Calculated properties

* Y6SnP2Te3 [C2/m]: r2SCAN+rVV10 Drude plasma frequency 3.26 eV, vF,rms 5.60 ×10⁵ m/s, resistivity–mean free path product (ρλ) 27.4 ×10⁻¹⁶ Ω m², ωp,min 2.43 eV, maximum Drude plasma frequency 3.76 eV, ρ0λ along the best axis 20.8 ×10⁻¹⁶ Ω m²
* Ag7In4Ga [C2/m]: r²SCAN average QTAIM atomic volume of Ag 19.2 Å3, average QTAIM atomic volume of In 20.8 Å3, average QTAIM atomic volume of Ga 18.1 Å3